Calculated properties

1. Zn₈Ga₂Al (C2/m): r2SCAN shortest Zn–Ga distance 2.49 Å, nearest-neighbour Zn–Zn distance 2.51 Å, shortest Zn–Al distance 2.58 Å
2. K₆LiFe₂₄S₂₆Cl (Pmm2): r2SCAN formation enthalpy -0.81 eV atom⁻¹